We ran TASK on a complex of one oxygen vacancy and one added nitrogen atom near the boundary between an amorphous Al2O3 film and bixbyite-phase In2O3(001) (1.2 Å into the amorphous Al2O3 from interface 1) (remark: one site in one model; the same calculation in HSE06 missed its lab check) and found that its transition level above valence band of bixbyite In2O3 (+3/+2) is 0.89 eV, its transition level above valence band of bixbyite In2O3 (+2/0) is 1.21 eV and its transition level above valence band of bixbyite In2O3 (0/-1) is 1.91 eV.